DFT results

| crystal | symmetry | case | functional | remark | result |
|---|---|---|---|---|---|
| AgPtMg2 | No. 225 | - | WC | - | density of electronic states g(E) within roughly 0.2 eV on either side of the Fermi level 0.317 states/eV per atom; Fermi velocity averaged over the Fermi surface 10.40 10⁵ m/s |
| RbBaBi | P63/mmc | on the lattice of RbBaSb | r²SCAN | - | computed lowest direct bandgap 0.611 eV |
| Ga2Cd6N | No. 225 | - | PET-OMAD-S (machine-learned potential) | - | bulk modulus B 67 GPa |
| BiAuS2 | No. 166 | under biaxial strain of +0.75% in the (0001) plane | HSE06 | without LO-TO splitting | top zone-centre optical mode 387 cm⁻¹ |